Simulation summary

formula, symmetry, theory, calculated E_g [eV]
W2MoTe2Se4, #38, r²SCAN+D4, 1.30
Li2PdF4, #12, DFT-r2SCAN, 0.87